Simulation summary

When TaNb2Mo3 (0 1 0) in Cmm2 (11.4 Å film) is calculated with DFT-r2SCAN, the work function Φ is 4.57 eV. When a freestanding sheet of Hf2TiSe2Te4 is calculated with r2SCAN+SOC, the work function Φ is 5.05 eV. When the (110) surface of Nb2O3 in C2/c (8.8 Å film) is calculated with HISS+SOC, the work function Φ is 4.26 eV. We ran DFT-PBEsol on Mn2Fe2Co (0 1 0) in Fmmm (5.9 Å film) (remark: doubtful) and found that its work function Φ is 4.84 eV. When a (001)-oriented film of BaNiGe (about 8 Å thick (on the ordered crystal's own axes)) is calculated with DFT-PBEsol, the work function Φ is 4.05 eV. When the (110) surface of Nb3IrPt2 in P4/mmm (4.0 Å film) is calculated with DFT-HSE06, the work function Φ is 4.27 eV. We ran DFT-r2SCAN on a (100)-oriented film of WB (about 10 Å thick, with V for the outermost W) (remark: doubtful) and found that its work function Φ is 3.96 eV. When mitrofanovite Pt3Te4 (11-20) (8.0 Å film) is calculated with DFT-PBEsol, the work function Φ is 4.81 eV. We ran DFT-r2SCAN on the (11-20) surface of RhCoNiAl3 in P3m1 (4.1 Å film) (remark: doubtful) and found that its work function Φ is 4.86 eV. We ran DFT-r2SCAN on LaScPd2Ga2 (10-10) in P-3m1 (11.5 Å film) and found that its work function Φ is 4.33 eV. When SrMgLaIn (1 1 0) in F-43m (14.0 Å film) is calculated with DFT-HSE06, the work function Φ is 3.21 eV. When PdAuIn2 (1 1 0) in Fm-3m (11.7 Å film) is calculated with DFT-PBEsol, the work function Φ is 4.50 eV. When the (001) surface of Mo in Pm-3n (10.6 Å film) is calculated with DFT-PBEsol, the work function Φ is 4.20 eV. When Mo (Im-3m) is measured, the work function is 4.4 eV (single crystal, (001) face). When a (100)-oriented film of MnCo4Ni4 (about 11 Å thick (on the ordered crystal's own axes), with Pt for the outermost Ni) is calculated with vdW-DF2, the work function Φ is 5.38 eV. We ran DFT (LDA) on pyrite-type GeN2 (1 1 0) (8.3 Å film) and found that its work function Φ is 5.31 eV. We ran DFT-r2SCAN on a (0001)-oriented film of Rh2Pd3 (about 11 Å thick ({111} on the underlying cubic axes), with Co for the outermost Rh) and found that its work function Φ is 4.99 eV. We ran DFT-PBEsol on a (110)-oriented film of MgYPt2 (about 7 Å thick) and found that its work function Φ is 3.86 eV. We ran DFT-PBEsol on Rh2AgSn4 (10-11) in R-3m (7.3 Å film) and found that its work function Φ is 4.34 eV. When HfPdCu (1 1 0) in I4mm (9.5 Å film) is calculated with DFT-r2SCAN, the work function Φ is 4.33 eV. When a (0001) film of Rh2In3 (about 11 Å thick, with Al for the outermost In) is calculated with DFT-r2SCAN, the work function Φ is 4.68 eV. We ran DFT-PBEsol on a neutral Co_Mn center in a sheet of Mn2CoO6 (27-atom cell) (remark: not the ground state; doubtful) and found that its work function Φ is 7.59 eV. When W4Ir5Zn (1 0 1) in P4/mmm (11.0 Å film) is calculated with BEEF-vdW, the work function Φ is 4.72 eV. We ran optB88-vdW on a sheet of RuI3 in R-3 (1 layer) and found that its work function Φ is 5.44 eV. When a sheet of ScCl in R-3m (1 layer) is calculated with r2SCAN+D3(BJ), the work function Φ is 4.42 eV. We ran DFT-PBEsol on the (10-10) surface of YScN2 in R-3m (5.7 Å film) and found that its work function Φ is 3.42 eV. We ran r2SCAN+SOC on BaCuSn (0 1 0) in C2/m (8.7 Å film) and found that its work function Φ is 3.26 eV. We ran HSE12s on V4Ru4Ir5 (1 0 0) in I4/m (9.7 Å film) and found that its work function Φ is 4.57 eV. When BaMgAu2Zn2 (10-10) in P-3m1 (7.8 Å film) is calculated with DFT-PBEsol, the work function Φ is 2.94 eV. When Cs2NbCl4I2 (1 0 0) in I4/mmm (11.6 Å film) is calculated with DFT-HSE06, the work function Φ is 4.49 eV. When VCo3 (0001) in P6_3/mmc (18.0 Å film) is calculated with DFT-PBEsol (remark: doubtful), the work function Φ is 5.15 eV. We ran DFT-r2SCAN on LaIrGeN (1 0 0) in P4/nmm (6.0 Å film) and found that its work function Φ is 3.36 eV. When Ti2NbIn (1 1 0) in P4/mmm (9.4 Å film) is calculated with MS1, the work function Φ is 4.38 eV.